Crystal & Symmetry & Case & Functional & Result \\
\hline
Ti4Rh3 & R-3, rhombohedral & point defect C_i^{×}, simulation box of 28 atoms & PBEsol & density of states within about 0.4 eV of the Fermi level 0.964 states/eV per atom \\
SiO2 & Ibam, orthorhombic & point defect Re_Si (site 1 of 2), 1-in-12 replacement & PBEsol & net spin moment of the cell 1 μB \\
W5Sn & Cmmm & - & TM & density of states within about 0.4 eV of the Fermi level 0.701 states/eV per atom \\
LiVSe2 & R3m, rhombohedral & - & HSE06 & volume 16.5 Å³/atom \\